Crystal, Space group, Case, Theory, Remark, Result
UNi4Zn, F-43m, -, PBEsol+SOC, -, electronic DOS in a window of about ±0.4 eV centered on the Fermi energy 1.274 states/eV per atom
YCuMoWO8, P1, -, GW (G₀W₀@r2SCAN), -, strong-absorption onset (α = 10 μm⁻¹) 2.106 eV; reflectivity R(λ = 589 nm) 26.16 %; n at 589 nm 3.014; absorption index k at 589 nm 0.466; n at 193 nm 2.189; absorption index k at 193 nm 1.465
gamma-Ba4Ta2O9, P63/m, -, SCAN, doubtful: it includes the strain energy of another functional's geometry, E_form -3.28 eV per atom
Ru2NiAg, Cmmm, "Ir_Ru defect, 1 in 18", PET-OMAD-S (machine-learned potential), -, substitution energy E_sub -0.26 eV